Computed values

1. AlSn2GeC3N in Pm: HSE06 mean distance from Sn to its 4 nearest neighbours 2.136 Å, mean distance from Ge to its 4 nearest neighbours 1.988 Å